First-principles data

Within DFT-LDA, polar o-Hf$_{0.5}$Zr$_{0.5}$O$_2$ with 6.25% of the cations replaced by Ge (coherent with the (111) plane of the polar phase at 0% biaxial strain, in its own most stable orientation, one SQS supercell (Hf$_{15}$Zr$_{15}$Ge$_2$O$_{64}$)) (remark: not checked against measurements) is found to have a relative energy with respect to the ferroelectric Pca2_1 film of 0.0 meV per formula unit.
atomic H adsorbed on α-cristobalite SiO2(101) with 4.9 F per nm² (coverage of 0.61 nm⁻²) was studied in RPBE-D3//r²SCAN+rVV10 (remark: not checked against measurements), where its adsorbate binding energy E$_b$ (more negative = stronger binding) equals -0.05 eV and its adsorption energy per half H$_2$ molecule consumed, free H$_2$ as reference equals 2.24 eV.
An ordered monolayer of the carboxylic acid C19H38O2 (R-COOH → RCOO* + ½ H2, R = octadecyl) on bare Mo(110) (4.77 molecules per nm², 1 per cell) was studied in rev-vdW-DF2 (remark: this kind of calculation missed its lab check; such tilts were far too large; a carboxylate has bent over, and binds through its carbon too), where its tail-group tilt (from surface normal) equals 35 °.
Within harmonic transition-state theory on optB88-vdW//rev-vdW-DF2, the elementary step CH$_3$N(C)CH$_2$* + O* → CH$_3$N(C)CH* + OH* on Ru(0001) (remark: the same calculation in rev-vdW-DF2 missed its lab check on barriers) is found to have a 200 °C forward rate constant per site at unit coverages, log10(k/s⁻¹) of -2.9, a 300 °C forward rate constant per site at unit coverages, log10(k/s⁻¹) of 0.0, a 400 °C forward rate constant per site at unit coverages, log10(k/s⁻¹) of 2.0 and a log10 of the reverse rate coefficient in s⁻¹ per surface site at 300 °C, for unit coverages of the reacting species of 5.7.
Within RPBE//r²SCAN+rVV10, Br/Al(111) with 14.5 Br atoms nm⁻² adsorbed on the originally clean surface (0.83 nm² slab cell) (remark: a rebuilt layer, which a real surface needn't reach; r2SCAN+rVV10 missed its lab check on level shifts) is found to have a φ of 5.74 eV and a work function change relative to the unmodified surface of 1.72 eV.
An O atom (of a hydroxyl; neighbours Zn at 1.97 Å (which has 4 O), In at 2.12 Å (6 O); H at 0.971 Å; 0.97 Å from the defect) at interstitial H (charge +1; as a hydroxyl; nearest metals Zn at 2.4 Å, In at 2.7 Å, Zn at 2.9 Å, Ga at 3.0 Å and Zn at 3.0 Å) in amorphous InGaZnO$_4$ generated with a cooling rate of 3 K/ps was studied in r²SCAN ΔSCF (remark: a learned potential made the glass; includes a lasting rearrangement of the glass; without the cell's charged background, about 0.2 eV higher per unit of positive charge), where its XPS chemical shift ΔE$_b$ of the O 1s level relative to its mean in the defect-free film equals 1.12 eV.
Within ωB97M-V//ωB97X-D3(BJ), the gas-phase ion-pair dissociation e⁻ + WOI → WO⁺ + I⁻ + e⁻ (remark: not checked against measurements) is found to have a reaction threshold energy from thermochemistry at 0 K of 8.08 eV.
Within RPBE on rescaled rev-vdW-DF2 geometries, Ru/Si-terminated CsCl-type RuSi(110) with one Ru atom replaced by In at a depth of 0.2 Å (relaxed In position: off-site) (remark: the same calculation in rev-vdW-DF2 missed its lab check on pure metals) is found to have a ΔE$_{sub}$ (In from InH$_3$(g) − 3/2 H$_2$(g), Ru to Ru(s)) of -0.56 eV and an E$_{segr}$ from a like site at 4.2 Å depth to this site (negative if exothermic) of -3.28 eV.
Within rev-vdW-DF2, the CH$_3$N(CH)CH$_2$CH(CH$_3$)O/Ni(111) adsorption system is found to have a sum of net atomic Bader charges over the adsorbate of -0.66 e, a ΔΦ$_{ads}$ at an area of 0.85 nm² per adsorbate of -1.82 eV and a highest harmonic vibrational frequency of the adsorbate of 3031 cm^-1.
Within r2SCAN meta-GGA, layer-doped t-HfO$_2$ (P42/nmc, Al cation fraction 6.25%, adjacent cation planes parallel to the polar phase's ac plane filled in succession, charge compensated by vacancies on 1.56% of the O sublattice) (Hf$_{30}$Al$_2$O$_{63}$ supercell, zero stress) (remark: the same calculation in r2SCAN+rVV10 missed its lab check; the tetragonal cell is distorted, and is tetragonal only on average; the cell is held, and may deform if free; linear only in small fields) is found to have a direction-averaged clamped-strain static permittivity of 37.6, a smallest principal static relative permittivity, strain-clamped of 20.7, an intermediate principal component of the static permittivity tensor (clamped) of 40.1 and a largest principal static ε$_r$ at constant strain of 51.9.
a two-atom system of uncharged Cu and In in free space (spin treatment: unrestricted, state: lowest found) was studied in scalar-relativistic CCSD(T) (remark: unlike r2SCAN's), where its net number of unpaired spins at a separation of 1.5 Å equals 0.00.
the dissociation of SbH$_2$Br into SbHBr and H in the gas phase was studied in B2GP-PLYP-D3(BJ)//ωB97X-D3(BJ) (remark: not checked against measurements), where its bond strength (BDE, 0 K) equals 2.59 eV.
The $\mathrm{V_{Si}}$–$\mathrm{Au_{Si}}$ pair in Si (charge -1, atom: Si with 3 Si at 2.36 to 2.43 Å and 1 Au at 2.65 Å, 2.1 Å from the defect) was studied in r²SCAN ΔSCF (remark: such values missed their lab check; one k-point can split like atoms by about 0.3 eV; the frozen core may make Si's shifts 10 to 20% too large), where its Si 2p binding energy shift with respect to the pristine bulk equals -0.23 eV, its initial-state component of the silicon 2p XPS chemical shift, referenced to the defect-free host equals 0.03 eV and its final-state relaxation contribution to the Si 2p BE shift from the perfect-lattice value equals -0.26 eV.
Within r2SCAN meta-GGA, the $\mathrm{Na_{Ga}}$ defect in CuAu-I GaAlAs$_2$ (ordered alloy) (remark: the spin is unsure) is found to have an unpaired electron count at charge -1 of 1, an unpaired electron count at charge -2 of 0.0 and a local magnetic moment on the Na atom in charge state -1, within its PAW sphere of 0.01 μB.
Within HSE06 ΔSCF on r²SCAN+rVV10 geometries, a surface O atom (bonded to H and 3 Mg, and to Mo of the adsorbate; 0.1 Å above the adsorbate-free surface's top heavy atom; one of 2 alike) beside the adsorbed product of the step O-H* + MoO2Cl2 → O-MoO2Cl* + HCl on hydroxylated MgO(111), with 13.1 bridging OH per nm² (coverage 1.09 per nm²) (remark: its lab check passed, but had no case like this; the product may have lower forms) is found to have an O 1s core-level binding energy (CLBE, from the surface's pre-adsorption vacuum level, aligned to one measured peak) of 534.29 eV and an O 1s BE shift from the substrate signal of 2.20 eV.
the Cu(C$_2$H$_4$)/Cu(111) adsorption system was studied in rev-vdW-DF2 (remark: this method missed its lab check), where its E$_f$ [reference phases: Cu(s), CH$_4$(g), H$_2$(g)] equals 2.16 eV.
Within LAK on r²SCAN geometries, an O atom (bonded to 2 In and 2 Zn; to 1 In and 3 Zn without the defect; 2.83 Å from the defect) at interstitial H (charge -1; as a hydroxyl; nearest metals Zn at 2.3 Å, Zn at 2.4 Å, Zn at 2.5 Å, In at 2.5 Å and Zn at 2.7 Å) in amorphous oxide with a metal composition of In:Ga:Zn = 2:1:3 (remark: such values missed their lab check; a learned potential made the glass; it may ionize in a larger cell; metals trap two of the electrons, and in HSE06 such forms are almost never as stable as charge +1; includes a lasting rearrangement of the glass) is found to have a ¹⁷O quadrupole coupling constant (C_Q) of -2.50 MHz.
Within HISS, O interstitial in amorphous Ga-Zn-O (Ga:Zn = 5:1) (at a site where it rests at charge 0 as a peroxide ion, with O bonded to Ga at 1.89 Å, and O bonded to Ga at 1.93 Å, Ga at 1.96 Å) (remark: a learned potential made the glass; not checked against measurements, and a related check on crystals missed; one site in one model) is found to have a (0/2−) level's depth below the conduction band minimum of 1.74 eV and a (0/2−) level relative to the valence band maximum of 2.64 eV.
Within HSE06 hybrid DFT, an N vacancy near the interface of Al$_{0.5}$Ga$_{0.5}$N strained in-plane to the GaN(0001) lattice (6.2 Å into GaN from interface 2, N-face GaN (000$\bar{1}$) / Al$_{0.5}$Ga$_{0.5}$N, 4-fold Ga coordination) (remark: one site in one model; a metastable level; this method missed its lab check) is found to have a vertical transition level relative to the valence band maximum of GaN, q = +3 → +2 of 1.44 eV, a reorganization energy in the final charge state, q = +3 → +2 of 0.94 eV, a vertical transition level relative to the valence band maximum of GaN, q = +2 → +3 of -0.35 eV, a reorganization energy in the final charge state, q = +2 → +3 of 0.85 eV and a configuration coordinate displacement ΔQ for the +3/+2 transition of 3.9 amu^½ Å.
An O atom (bonded to 2 Si at 1.57 to 1.80 Å with an angle of 144°; 3.6 Å from the defect's centre; 3.1 Å into the amorphous SiO2 from the interface) at an O dangling bond (backed by one Si) (charge -1; 4.0 Å into the amorphous SiO2 from the interface) in a stack of SiO$_2$-covered Si(001) was studied in r²SCAN ΔSCF on HSE06 geometries (remark: atoms' shifts narrowly missed their lab check; one small model of the interface), where its ΔBE(O 1s) vs. the interior mean of defect-free amorphous SiO$_2$ equals -2.60 eV.
The removal of one surface atom as SiF4(g) on β-Si3N4(0001) with 6.0 F and 6.0 NH per nm², after adsorbing 0.7 HF per nm² (1.50 nm² cell) was studied in RPBE//r²SCAN+rVV10 (remark: not checked against measurements; an upper bound), where its E$_{rem}$, lowest value among the sites found, any ligands sourced from the surface equals 3.93 eV.
Within scalar-relativistic LDA, a two-atom system of uncharged Xe and Ta in free space (lowest state found, referenced to the free atoms) (remark: not checked against measurements; lacks spin-orbit coupling, which matters here) is found to have an interaction energy at a separation of 3.25 Å of -0.196 eV and an interaction energy at a separation of 3.5 Å of -0.173 eV.
the gas-phase dissociation Ir(C5Me5)(C2H4)⁻ → Ir(C2H4)⁻ + C5Me5 was studied in ωB97M-V//ωB97X-D3(BJ) (remark: not checked against measurements; a ground state's spin is unsure; spin-contaminated), where its ΔE of dissociation at 0 K equals 4.20 eV.
Within transition-state theory on optB88-vdW//r²SCAN+rVV10, the reaction O-[C4H12NSi]* + Ru(EtCp)2 → O-Ru(EtCp)* + [C4H12NSi]EtCp (Ru(EtCp)2 = bis(ethylcyclopentadienyl)ruthenium) at a full inhibitor layer of bis(dimethylamino)dimethylsilane (bound by SiMe2(NMe2)2 + H* → SiC4H12N* + C2H7N; 3.1 per nm²) on amorphous Ta2O5 with 4.7 OH per nm² (1.27 nm² cell, gas at 10 Pa) (remark: not checked against measurements; from a constrained structure, not a true saddle; one patch of a glass that a learned potential made; the final products' energy is unknown; the slab has a lower form; with estimated vibrations) is found to have a log10 of the net rate per site in s⁻¹ at 150 °C, for this reaction in the absence of competing ones of -62.4, a log10 of the net rate per site in s⁻¹ at 250 °C, for this reaction in the absence of competing ones of -50.9 and a log10 of the net rate per site in s⁻¹ at 350 °C, for this reaction in the absence of competing ones of -43.1.